DFT results

LiMg14Zr (Amm2), neutral vacancy on the Mg sublattice (site 2 of 7), supercell of 32 atoms by r²SCAN → average outward relaxation of the first-neighbor shell around the defect -0.024 angstrom, maximum host-atom displacement 0.064 angstrom
Cu3Se2 (Cm), neutral vacancy on the Se sublattice, supercell of 30 atoms by GGA-PBEsol → average outward relaxation of the first-neighbor shell around the defect 0.136 angstrom, maximum host-atom displacement 0.442 angstrom
Mn2NiAuSb2 (R3m), neutral Au on the Ni site, supercell of 24 atoms by GGA-PBEsol → average outward relaxation of the first-neighbor shell around the defect 0.130 angstrom, maximum host-atom displacement 0.157 angstrom
BeZnSe2 (P3m1), neutral Be on the Zn site, supercell of 36 atoms by GGA-PBEsol → average outward relaxation of the first-neighbor shell around the defect -0.156 angstrom, maximum host-atom displacement 0.164 angstrom
Ca6SnGeO2 (Fm-3m), neutral Ca vacancy, 30-atom cell by GGA-PBEsol → average outward relaxation of the first-neighbor shell around the defect 0.131 angstrom, maximum host-atom displacement 0.250 angstrom
SnGeSi2O8 (Cmm2), neutral Si vacancy (site 1 of 2), 24-atom cell by r²SCAN → average outward relaxation of the first-neighbor shell around the defect 0.132 angstrom, maximum host-atom displacement 0.165 angstrom
MgCd4Se3Te2 (Cm), neutral vacancy on the Se sublattice (next to 4 Cd), supercell of 30 atoms by r²SCAN → average outward relaxation of the first-neighbor shell around the defect -0.183 angstrom, maximum host-atom displacement 0.872 angstrom
Mg3P2 (P-3m1), neutral Mg vacancy (6-fold site), 30-atom cell by r²SCAN → average outward relaxation of the first-neighbor shell around the defect 0.130 angstrom, maximum host-atom displacement 0.222 angstrom
Ni3S4 (I41/amd), neutral Ni vacancy (4-fold site), 28-atom cell by r²SCAN → average outward relaxation of the first-neighbor shell around the defect 0.060 angstrom, maximum host-atom displacement 0.062 angstrom
PtTe2 (P-3m1), neutral Te-on-Pt antisite, 27-atom cell by GGA-PBEsol → average outward relaxation of the first-neighbor shell around the defect 0.245 angstrom, maximum host-atom displacement 0.245 angstrom
4H-Ge (P63/mmc), neutral Ge vacancy (site 1 of 2), 32-atom cell by r²SCAN → average outward relaxation of the first-neighbor shell around the defect -0.158 angstrom, maximum host-atom displacement 0.353 angstrom
InGa2P3 (P6_3mc), neutral vacancy on the P sublattice (next to 1 Ga and 3 In), supercell of 36 atoms by r²SCAN → average outward relaxation of the first-neighbor shell around the defect -0.266 angstrom, maximum host-atom displacement 0.336 angstrom
HgTaO3 (Pm-3m), neutral vacancy on the Ta sublattice, supercell of 40 atoms by GGA-PBE → average outward relaxation of the first-neighbor shell around the defect 0.053 angstrom, maximum host-atom displacement 0.497 angstrom
ScB7N8 (Cm), neutral vacancy on the N sublattice (site 4 of 8), supercell of 48 atoms by rev-vdW-DF2 → average outward relaxation of the first-neighbor shell around the defect 0.030 angstrom, maximum host-atom displacement 0.918 angstrom
MgSn3O4 (I4mm), neutral Sn on the Mg site, supercell of 32 atoms by r2SCAN+D3(BJ) → average outward relaxation of the first-neighbor shell around the defect -0.029 angstrom, maximum host-atom displacement 0.065 angstrom
InSb (indium antimonide), neutral vacancy on the Sb sublattice, supercell of 32 atoms by GGA-PBE → average outward relaxation of the first-neighbor shell around the defect -0.093 angstrom, maximum host-atom displacement 0.705 angstrom
ZrW2 (Fd-3m), neutral Zr vacancy, 24-atom cell by r²SCAN → average outward relaxation of the first-neighbor shell around the defect -0.006 angstrom, maximum host-atom displacement 0.014 angstrom
TiSiC2 (P3m1), neutral C on the Si site (site 2 of 4), supercell of 48 atoms by GGA-PBE → average outward relaxation of the first-neighbor shell around the defect -0.252 angstrom, maximum host-atom displacement 0.271 angstrom
rutile manganese(II) fluoride (P4_2/mnm), neutral vacancy on the Mn sublattice, supercell of 24 atoms by GGA-PBE → average outward relaxation of the first-neighbor shell around the defect 0.261 angstrom, maximum host-atom displacement 0.349 angstrom
trigonal strontium digermanide, neutral vacancy on the Sr sublattice, supercell of 27 atoms by GGA-PBE → average outward relaxation of the first-neighbor shell around the defect -0.020 angstrom, maximum host-atom displacement 0.061 angstrom
ordered SnS0.5Se0.5 (Pmn2_1), neutral vacancy on the Se sublattice, supercell of 32 atoms by rVV10 → average outward relaxation of the first-neighbor shell around the defect -0.386 angstrom, maximum host-atom displacement 0.494 angstrom
WMo3S4Te4 (Pm), neutral vacancy on the Mo sublattice (site 2 of 3), supercell of 24 atoms by rev-vdW-DF2 → average outward relaxation of the first-neighbor shell around the defect -0.024 angstrom, maximum host-atom displacement 0.508 angstrom
ordered Sn0.75Ge0.25Te (R3m), neutral vacancy on the Ge sublattice, supercell of 32 atoms by GGA-PBEsol → average outward relaxation of the first-neighbor shell around the defect 0.262 angstrom, maximum host-atom displacement 0.263 angstrom
ordered Mg0.5Hg0.5F2 (Cmmm), neutral Hg on the Mg site, 24-atom supercell at -0.8% (100) epitaxial strain, {110} in tetragonal indexing by GGA-PBE → average outward relaxation of the first-neighbor shell around the defect 0.242 angstrom, maximum host-atom displacement 0.496 angstrom
Bi2GeO5 (Cmc2_1), neutral vacancy on the O sublattice (1-fold site), supercell of 32 atoms by r²SCAN → average outward relaxation of the first-neighbor shell around the defect -0.207 angstrom, maximum host-atom displacement 0.223 angstrom
rock-salt TiN (Fm-3m), neutral N vacancy, 32-atom cell by GGA-PBEsol → average outward relaxation of the first-neighbor shell around the defect 0.085 angstrom, maximum host-atom displacement 0.085 angstrom
ordered SnS1.25Se0.75 (Pm), neutral vacancy on the S sublattice (site 5 of 5), supercell of 24 atoms by PBE+D3(BJ) → average outward relaxation of the first-neighbor shell around the defect 0.019 angstrom, maximum host-atom displacement 0.679 angstrom
HgCdSeTe (R3m), neutral vacancy on the Te sublattice, supercell of 28 atoms by GGA-PBE → average outward relaxation of the first-neighbor shell around the defect -0.430 angstrom, maximum host-atom displacement 0.830 angstrom
löllingite (iron diarsenide), neutral vacancy on the Fe sublattice, supercell of 24 atoms by GGA-PBE → average outward relaxation of the first-neighbor shell around the defect -0.039 angstrom, maximum host-atom displacement 0.105 angstrom
SnPt2S6 (P-3m1), neutral vacancy on the S sublattice (site 3 of 3), supercell of 36 atoms by PBE+D3(BJ) → average outward relaxation of the first-neighbor shell around the defect 0.009 angstrom, maximum host-atom displacement 0.086 angstrom
Ti3HfCN3 (P4/mmm), neutral Ti on the Hf site, supercell of 32 atoms by GGA-PBE → average outward relaxation of the first-neighbor shell around the defect -0.034 angstrom, maximum host-atom displacement 0.056 angstrom
HfTiCo2Sb2 (R3m), neutral Hf on the Sb site (4-fold site), supercell of 24 atoms by GGA-PBEsol → average outward relaxation of the first-neighbor shell around the defect -0.043 angstrom, maximum host-atom displacement 0.087 angstrom